First-principles data

Co substituting for Fe in Nb6FeSn (space group Pm-3) (1 in 4) was studied in DFT (PBEsol), where its lattice constant a equals 5.143 Å, its mean distance from the doped site to its 12 nearest neighbours equals 2.855 Å and its change in volume per atom equals 0.156 %. Al-site Cd (CdAl) (site 2 of 2) in tetragonal Sc12InAl3 (space group P4/mmm) (on 1 of 6 sublattice sites) was studied in hybrid DFT (HSE06), where its density of states within about 0.4 eV of the Fermi level equals 1.094 states/eV per atom.